Simulation summary

Compound  Symmetry  Method  Result
Ga2Hg3S2Cl4  C2/m  HSEsol  ε∞ 4.57; frequency of the lowest Γ-point optical mode 30 1/cm; maximum phonon frequency ω_max at Γ (with NAC) 391 1/cm
SnZnY  P63/mmc  PBEsol  bulk modulus K 72 GPa
Pd4Mg4GeSb3  P-43m  r2SCAN+rVV10  bulk modulus K 94 GPa
Al3Mg  P4/mmm  r2SCAN  volume 17.3 A^3/atom